First-principles data

a-Se0.5Ge0.28Te0.22 by r2SCAN with HSE06's shift (remark: a learned potential made the glass; this method failed a lab check: Tauc gap, between like materials) -> computed optical gap E_opt from Tauc extrapolation 1.13 eV
a-Ta0.35Ti0.26Bi0.22La0.17Ox by r2SCAN with HSE06's shift (remark: a learned potential made the glass) -> computed optical gap E_opt from Tauc extrapolation 3.99 eV, refractive index (633 nm) 2.264
a-Ga0.36Si0.28W0.2Zn0.16Ox by r2SCAN with HSE06's shift (remark: a learned potential made the glass) -> computed optical gap E_opt from Tauc extrapolation 4.64 eV, refractive index (633 nm) 1.732
a-Zr0.5Bi0.3Te0.2Ox by r2SCAN with HSE06's shift (remark: a learned potential made the glass) -> computed optical gap E_opt from Tauc extrapolation 3.75 eV, refractive index (633 nm) 2.175
amorphous hafnium lutetium oxynitride (Hf0.58Lu0.42O0.716N0.716) by r2SCAN with HSE06's shift (remark: a learned potential made the glass) -> computed optical gap E_opt from Tauc extrapolation 3.19 eV, refractive index (633 nm) 2.398
a-Se0.5Te0.26Ge0.24 by r2SCAN with HSE06's shift (remark: a learned potential made the glass; this method failed a lab check: Tauc gap, between like materials) -> computed optical gap E_opt from Tauc extrapolation 1.26 eV
amorphous Ta50Ti30Bi20 oxide by r2SCAN with HSE06's shift (remark: a learned potential made the glass) -> computed optical gap E_opt from Tauc extrapolation 4.05 eV, refractive index (633 nm) 2.290
amorphous silicon barium oxynitride (Si0.65Ba0.35O0.66N0.66) by r2SCAN with HSE06's shift (remark: a learned potential made the glass) -> computed optical gap E_opt from Tauc extrapolation 4.18 eV, refractive index (633 nm) 1.851
amorphous silicon oxynitride (SiON0.667) by r2SCAN with HSE06's shift (remark: a learned potential made the glass) -> computed optical gap E_opt from Tauc extrapolation 5.34 eV, refractive index (633 nm) 1.724
a-Zr0.5Bi0.28Ti0.22Ox by r2SCAN with HSE06's shift (remark: a learned potential made the glass) -> computed optical gap E_opt from Tauc extrapolation 3.96 eV, refractive index (633 nm) 2.297
amorphous Ti88Al12 oxide by r2SCAN with HSE06's shift (remark: a learned potential made the glass) -> computed optical gap E_opt from Tauc extrapolation 4.02 eV, refractive index (633 nm) 2.346
amorphous silicon aluminum oxynitride (Si0.68Al0.32O1.455N0.257) by r2SCAN with HSE06's shift (remark: a learned potential made the glass) -> computed optical gap E_opt from Tauc extrapolation 5.83 eV, refractive index (633 nm) 1.614
amorphous Si53Al47 oxide by r2SCAN with HSE06's shift (remark: a learned potential made the glass) -> computed optical gap E_opt from Tauc extrapolation 6.27 eV, refractive index (633 nm) 1.538
amorphous Ge44Hf25Zr20Si11 oxide by r2SCAN with HSE06's shift (remark: a learned potential made the glass) -> computed optical gap E_opt from Tauc extrapolation 5.14 eV, refractive index (633 nm) 1.872
a-Se0.8Ge0.15Te0.05 by r2SCAN with HSE06's shift (remark: a learned potential made the glass; this method failed a lab check: Tauc gap, between like materials) -> computed optical gap E_opt from Tauc extrapolation 1.47 eV
a-Ta0.5La0.44Hf0.06Ox by r2SCAN with HSE06's shift (remark: a learned potential made the glass) -> computed optical gap E_opt from Tauc extrapolation 5.02 eV, refractive index (633 nm) 2.063
amorphous As46Ge24Te30 by r2SCAN with HSE06's shift (remark: a learned potential made the glass; this method failed a lab check: Tauc gap, between like materials) -> computed optical gap E_opt from Tauc extrapolation 0.701 eV
amorphous germanium-arsenic-antimony-tellurium (20 at.% Ge, 30 at.% As, 20 at.% Sb and 30 at.% Te) by r2SCAN with HSE06's shift (remark: a learned potential made the glass; this method failed a lab check: Tauc gap, between like materials) -> computed optical gap E_opt from Tauc extrapolation 0.558 eV
a-Si0.56B0.27K0.17Ox by r2SCAN with HSE06's shift (remark: a learned potential made the glass) -> computed optical gap E_opt from Tauc extrapolation 7.05 eV, refractive index (633 nm) 1.469
a-Hf0.9Al0.05La0.05Ox by r2SCAN with HSE06's shift (remark: a learned potential made the glass) -> computed optical gap E_opt from Tauc extrapolation 5.52 eV, refractive index (633 nm) 2.068
amorphous Si oxynitride with 50% N by r2SCAN with HSE06's shift (remark: a learned potential made the glass) -> computed optical gap E_opt from Tauc extrapolation 5.05 eV, refractive index (633 nm) 1.756
amorphous germanium-antimony-tellurium (50 at.% Ge, 20 at.% Sb and 30 at.% Te) by r2SCAN with HSE06's shift (remark: a learned potential made the glass; this method failed a lab check: Tauc gap, between like materials) -> computed optical gap E_opt from Tauc extrapolation 0.327 eV
amorphous silicon aluminum oxynitride (Si0.6Al0.4O1.035N0.51) by r2SCAN with HSE06's shift (remark: a learned potential made the glass) -> computed optical gap E_opt from Tauc extrapolation 5.44 eV, refractive index (633 nm) 1.739
amorphous silicon strontium oxynitride (Si0.94Sr0.06O0.431N1.006) by r2SCAN with HSE06's shift (remark: a learned potential made the glass) -> computed optical gap E_opt from Tauc extrapolation 4.69 eV, refractive index (633 nm) 1.863